Computed values

Formula  Space group  System  Theory  ħω of C (softer of two modes perpendicular to the path, fixed host) [meV]  Higher C vibrational frequency ħω normal to the jump path in a rigid host lattice [meV]
titanium aluminum nitride TiAlN2  I4_1/amd  carbon hopping between interstitial positions, at rest C takes a site of N and pushes that atom out, at the highest saddle for diffusion within the (001) plane, C next to 2 Al and 2 N and 4 Ti  r²SCAN  72  129